Calculated properties

Formula  Symmetry  System  Method  Remark  Density of states at the Fermi level [states/eV per atom]
W<sub>3</sub>Co<sub>3</sub>Ge<sub>2</sub>Si  P-6  -  SCAN  -  0.749
PtBi4  P4/nbm  +3.6% shear strain between [110] and [001]  DFT (PBE)  doubtful  0.464